Simulation summary

According to hybrid DFT (HSE06), L12 TiIr<sub>3</sub> (+2% biaxial strain in (111), no Poisson relaxation) has a theoretical energy band gap of 0.00 eV.
At the DFT (r2SCAN) level, monoclinic Cs<sub>2</sub>PbZn<sub>2</sub>Te<sub>4</sub> (cesium lead zinc telluride) [C2/m] shows an incompressibility of 22 GPa.